ωB97X-D3(BJ) run on gaseous B(CF3)⁻, doublet, anion of: (trifluoromethyl)boron finished: Hirshfeld charge on B = -0.56 e, Hirshfeld charge of the trifluoromethyl group = -0.44 e, Hirshfeld atomic spin population of boron = 0.77, CF3 Hirshfeld spin population = 0.23
ωB97X-D3(BJ) run on gaseous BCl2Br, name: bromodichloroborane finished: Hirshfeld charge on B = 0.14 e, Hirshfeld charge per Cl atom = -0.05 e, Hirshfeld charge on Br = -0.04 e
ωB97X-D3(BJ) run on gaseous BF(NH2)⁻, singlet, anion of: amidofluoroboron finished: Hirshfeld charge on B = -0.48 e, Hirshfeld charge on F = -0.28 e, sum of Hirshfeld atomic charges in the amido ligand = -0.25 e
ωB97X-D3(BJ) run on gaseous BCl3(OH2)⁺, doublet, cation of: aquatrichloroboron finished: Hirshfeld charge on B = 0.16 e, lowest Hirshfeld partial charge on any Cl atom = -0.01 e, maximum Hirshfeld partial charge among the Cl atoms = 0.19 e, Hirshfeld charge on the aqua ligand = 0.49 e, Hirshfeld atomic spin population of boron = 0.02, minimum Hirshfeld atomic spin population ρ_s(Cl) = 0.00
ωB97X-D3(BJ) run on gaseous B(SiH3)Cl2⁻, doublet, anion of: dichloro(silyl)borane finished: Hirshfeld charge on B = -0.19 e, Hirshfeld (stockholder) charge q on the silyl ligand = -0.29 e, Hirshfeld charge per Cl atom = -0.26 e, Hirshfeld atomic spin population of boron = 0.57, Hirshfeld ρ_spin(SiH₃) = 0.21, spin population (Hirshfeld) of each chlorine atom = 0.11
ωB97X-D3(BJ) run on gaseous BCl2(OMe)⁺, doublet, cation of: dichloro(methoxy)borane finished: Hirshfeld charge on B = 0.31 e, lowest Hirshfeld partial charge on any Cl atom = 0.26 e, maximum Hirshfeld partial charge among the Cl atoms = 0.30 e, Hirshfeld charge of the OMe group = 0.13 e, Hirshfeld atomic spin population of boron = 0.02, minimum Hirshfeld atomic spin population ρ_s(Cl) = 0.46
ωB97X-D3(BJ) run on gaseous BMe(NH3), name: ammine(methyl)boron finished: Hirshfeld charge on B = -0.22 e, methyl ligand charge (Hirshfeld) = -0.13 e, Hirshfeld charge of the ammine ligand = 0.35 e
ωB97X-D3(BJ) run on gaseous BHMeCl⁺, doublet, cation of: chloro(methyl)borane finished: Hirshfeld charge on B = 0.31 e, Hirshfeld partial charge on the terminal hydrogen bound to the central boron = 0.10 e, methyl ligand charge (Hirshfeld) = 0.35 e, Hirshfeld charge on Cl = 0.24 e, Hirshfeld atomic spin population of boron = 0.21, net Hirshfeld spin population at the lone H ligand of the central B = 0.18
ωB97X-D3(BJ) run on gaseous BCl2(OH)⁺, doublet, cation of: dichloro(hydroxy)borane finished: Hirshfeld charge on B = 0.33 e, lowest Hirshfeld partial charge on any Cl atom = 0.27 e, maximum Hirshfeld partial charge among the Cl atoms = 0.32 e, Hirshfeld charge of the hydroxo ligand = 0.08 e, Hirshfeld atomic spin population of boron = 0.02, minimum Hirshfeld atomic spin population ρ_s(Cl) = 0.46
ωB97X-D3(BJ) run on gaseous BBr3⁺, doublet, cation of: boron tribromide finished: Hirshfeld charge on B = 0.15 e, lowest Hirshfeld partial charge on any Br atom = 0.18 e, maximum Hirshfeld partial charge among the Br atoms = 0.34 e, Hirshfeld atomic spin population of boron = 0.02, minimum Hirshfeld atomic spin population ρ_s(Br) = 0.00, highest Hirshfeld spin population among the bromine atoms = 0.49
ωB97X-D3(BJ) run on gaseous BCl2(NHtBu)⁻, doublet, anion of: (tert-butylamino)dichloroborane (remark: the ion is at best metastable) finished: Hirshfeld charge on B = -0.07 e, lowest Hirshfeld partial charge on any Cl atom = -0.32 e, maximum Hirshfeld partial charge among the Cl atoms = -0.29 e, Hirshfeld charge on the tert-butylamido ligand = -0.31 e, Hirshfeld atomic spin population of boron = 0.62, minimum Hirshfeld atomic spin population ρ_s(Cl) = 0.09
ωB97X-D3(BJ) run on gaseous BBr3(NCMe), name: (acetonitrile)tribromoboron finished: Hirshfeld charge on B = 0.06 e, Hirshfeld charge per Br atom = -0.15 e, Hirshfeld charge on the acetonitrile ligand = 0.40 e
ωB97X-D3(BJ) run on gaseous B(SMe)3⁺, doublet, cation of: tris(methanethiolato)borane finished: Hirshfeld charge on B = 0.03 e, least positive Hirshfeld charge on one methanethiolato ligand = 0.20 e, most positive Hirshfeld charge on one methanethiolato ligand = 0.57 e, Hirshfeld atomic spin population of boron = -0.01, lowest Hirshfeld spin population on one methanethiolato ligand = 0.11, highest Hirshfeld spin population on one methanethiolato ligand = 0.80
ωB97X-D3(BJ) run on gaseous BCl2(NSi2H6)⁻, doublet, anion of: dichloro(disilylamino)borane (remark: the ion is at best metastable) finished: Hirshfeld charge on B = -0.03 e, lowest Hirshfeld partial charge on any Cl atom = -0.26 e, maximum Hirshfeld partial charge among the Cl atoms = -0.24 e, Hirshfeld charge on the disilylamido ligand = -0.47 e, Hirshfeld atomic spin population of boron = 0.57, minimum Hirshfeld atomic spin population ρ_s(Cl) = 0.10
ωB97X-D3(BJ) run on gaseous BH(CO)⁺, doublet, cation of: carbonylhydridoboron finished: Hirshfeld charge on B = 0.53 e, Hirshfeld charge on H = 0.08 e, Hirshfeld charge on the CO ligand = 0.39 e, Hirshfeld atomic spin population of boron = 0.53, Hirshfeld atomic spin population of hydrogen = 0.02, spin population (Hirshfeld) of coordinated CO = 0.45
ωB97X-D3(BJ) run on gaseous BBrI2⁺, doublet, rearranged, cation of: bromodiiodoborane finished: Hirshfeld charge on B = 0.09 e, Hirshfeld charge on Br = 0.15 e, Hirshfeld charge per I atom = 0.38 e, Hirshfeld atomic spin population of boron = 0.02, Hirshfeld atomic spin population of bromine = -0.01, spin population (Hirshfeld) of each iodine atom = 0.49
ωB97X-D3(BJ) run on gaseous BCl2(OMe), name: dichloro(methoxy)borane finished: Hirshfeld charge on B = 0.22 e, Hirshfeld charge per Cl atom = -0.08 e, Hirshfeld charge of the OMe group = -0.06 e
ωB97X-D3(BJ) run on gaseous BHBr2⁻, doublet, anion of: dibromoborane finished: Hirshfeld charge on B = -0.23 e, Hirshfeld charge on H = -0.12 e, Hirshfeld charge per Br atom = -0.33 e, Hirshfeld atomic spin population of boron = 0.71, Hirshfeld atomic spin population of hydrogen = 0.06, spin population (Hirshfeld) of each bromine atom = 0.12
ωB97X-D3(BJ) run on gaseous BMe3(NH3)⁺, doublet, cation of: amminetrimethylboron finished: Hirshfeld charge on B = 0.19 e, least positive partial charge on a single methyl ligand from Hirshfeld population analysis = 0.01 e, maximum Hirshfeld charge on a single methyl ligand = 0.27 e, Hirshfeld charge of the ammine ligand = 0.53 e, Hirshfeld atomic spin population of boron = 0.15, min. Hirshfeld spin on one Me ligand = 0.07
ωB97X-D3(BJ) run on gaseous BF2(OH)⁺, doublet, cation of: difluoro(hydroxy)borane finished: Hirshfeld charge on B = 0.56 e, Hirshfeld charge per F atom = -0.04 e, Hirshfeld charge of the hydroxo ligand = 0.51 e, Hirshfeld atomic spin population of boron = 0.02, spin population (Hirshfeld) of each fluorine atom = 0.03, Hirshfeld spin on the coordinated OH group = 0.92
ωB97X-D3(BJ) run on gaseous BF(NH2), name: amidofluoroboron finished: Hirshfeld charge on B = 0.16 e, Hirshfeld charge on F = -0.16 e, sum of Hirshfeld atomic charges in the amido ligand = 0.00 e, Hirshfeld atomic spin population of boron = 0.81, Hirshfeld atomic spin population of fluorine = 0.09, Hirshfeld-integrated spin density on the amide (NH2) ligand = 0.10